According to r2SCAN+U, KLa₂NiO₅ in P2₁/c has a volume of 14.9 Å³/atom.
At the PBE level, LiCuAl₂S₄ in Pc shows a volume of 19.4 Å³/atom.
At the r²SCAN level, orthorhombic zinc germanium dinitride in Pna2₁ shows a density of 6.07 g/cm³, an energy above competing phases of -229 meV/atom and a cohesive energy of 4.07 eV/atom.
According to r2SCAN+rVV10, RbY2SbS5 in P21/m has a formation energy of -1.70 eV/atom.
According to r2SCAN+rVV10, CrOF in Pmmn has a density of 4.51 g/cm³, an energy above competing phases of 49 meV/atom and a cohesive energy of 5.22 eV/atom.
According to r²SCAN, BaMgAsH in P3m1 has a density of 4.38 g/cm³, an energy above competing phases of -36 meV/atom and a cohesive energy of 3.23 eV/atom.
According to r²SCAN, MoNiP₂ in P6₃/mmc has a magnetic moment of 0.00 μB/atom.
At the r²SCAN level, Cs₂NaScF₆ in P4/mmm shows a calculated band gap of 5.53 eV.